compound	symmetry	method	splitting of the conduction edge between the spins [eV]
IrNiSr₂O₆	R3̄, no. 148	r²SCAN	0.00
CsCrF3	P3121	r²SCAN+rVV10	1.80
CrF4	I41md	r²SCAN	0.00